First-principles data

crystal & symmetry & system & method & result \\
\hline
TiCo$_2$Se$_3$ & P2$_1$/m, monoclinic & Li$_{\mathrm{i}}^{×}$ center, supercell size: 24 atoms & PBEsol+DMFT & largest paramagnetic-state d-shell local moment at long times 1.274 Bohr magnetons; largest unscreened (instantaneous) d-shell local moment 1.751 Bohr magnetons \\
Zr4VN4 & I4/m & - & PBEsol+DMFT & largest paramagnetic-state d-shell local moment at long times 0.714 Bohr magnetons; largest unscreened (instantaneous) d-shell local moment 1.955 Bohr magnetons; mass enhancement factor 1.488 \\